PBE+D3 run on Rb4ICl3 (Pm-3m, #221) finished: electron effective mass = 0.42 m_e
LAK run on rock-salt strontium sulfide, uniaxial ε_[001] = +1%, ε⊥ = 0 (remark: doubtful) finished: electron effective mass = 0.44 m_e
GLLB-SC run on MgHgS2 (P-4m2) finished: electron effective mass = 0.21 m_e
PW91 run on O3-NaScO2 (R-3m), -1% biaxial strain in the (0001) plane finished: electron effective mass = 1.15 m_e
PBEsol+D3(BJ) run on antiperovskite K3OI finished: electron effective mass = 0.31 m_e
LDA run on ZnMgTe2 (R3m, #160) finished: electron effective mass = 0.11 m_e
GGA-PBEsol run on sodium hydride (Fm-3m, #225) finished: electron effective mass = 0.46 m_e
GGA-PBEsol run on zinc-blende boron arsenide, +2.4% equibiaxial strain in (001), other strain components zero finished: electron effective mass = 0.30 m_e
GGA-PBEsol run on AlNbO4 (C2/c) (remark: doubtful) finished: electron effective mass = 3.84 m_e
GGA-PBEsol run on cubic sodium sulfide, external pressure of 8 GPa finished: electron effective mass = 0.29 m_e
GGA-PBE run on ZnCdSe2 (P-4m2, #115) finished: electron effective mass = 0.08 m_e
mBJ run on AlScN2 (P4/mmm, #123), uniaxial ε_[110] = +3.6%, ε⊥ = 0 finished: electron effective mass = 0.40 m_e
PBE+D4 run on magnesite (magnesium carbonate) (R-3c, #167), biaxially strained by +1% in the (0001) plane finished: electron effective mass = 1.15 m_e
GGA-PBE run on CaC2 (I4/mmm) finished: electron effective mass = 0.46 m_e
GGA-PBEsol run on β-cristobalite-type germanium dioxide (I-42d, #122) finished: electron effective mass = 0.49 m_e
GGA-PBEsol run on zinc-blende boron nitride, +1% equibiaxial strain in (111), other strain components zero finished: electron effective mass = 0.38 m_e
PBEsol+SOC run on NaCl-type barium selenide, uniaxial ε_[110] = -1.5%, ε⊥ = 0 (remark: doubtful) finished: electron effective mass = 0.37 m_e
r²SCAN run on NaCl-type sodium iodide, external pressure of 0.5 GPa finished: electron effective mass = 0.28 m_e
GGA-PBE run on tetragonal lithium indium oxide, biaxially strained by +1% in the (001) plane finished: electron effective mass = 0.30 m_e
WC run on rock-salt calcium sulfide, [001] axis strained uniaxially by +2.4% (remark: doubtful) finished: electron effective mass = 0.41 m_e
AM05 run on HP3-silicon disulfide, in the unit cell of GeS2 finished: electron effective mass = 0.56 m_e
GLLB-SC run on vacancy-ordered double perovskite cesium hexachlorostannate (Fm-3m, #225), external pressure of 4.5 GPa finished: electron effective mass = 0.44 m_e
GGA-PBE run on B1 silver bromide finished: electron effective mass = 0.20 m_e [experiment: electron mass 0.288 m_e (rocksalt, polaron mass, cyclotron resonance)]
r²SCAN run on zinc-blende silver iodide finished: electron effective mass = 0.20 m_e [experiment: AgI (phase not stated): electron mass 0.53 m_e (weighted average over directions)]
GGA-PBEsol run on zinc silicon nitride (P3m1, #156), biaxially strained by -2% in the (0001) plane finished: electron effective mass = 0.25 m_e
r²SCAN run on zinc-blende CdTe (F-43m), +2.4% biaxial strain in the (001) plane finished: electron effective mass = 0.09 m_e [experiment: unstrained CdTe (zincblende, F-43m): electron mass 0.11 m_e (300 K)]
GGA-PBEsol run on indium phosphide finished: electron effective mass = 0.04 m_e [experiment: electron mass 0.078 m_e (298 K)]
r²SCAN run on NbNaS2 (P6_3/mmc, #194), [0001] axis strained uniaxially by -1.5% finished: electron effective mass = 0.58 m_e
PBE+D3(BJ) run on Al2AsSb (P-4m2, #115) finished: electron effective mass = 0.14 m_e
LDA run on wurtzite BeO (P63mc), at 6 GPa finished: electron effective mass = 0.69 m_e
PW91 run on Sc2InAlN4 (R3m) finished: electron effective mass = 0.44 m_e
LDA run on GaBP2 (R3m) (remark: doubtful: the gap is so narrow that the bands may be inverted) finished: electron effective mass = 0.31 m_e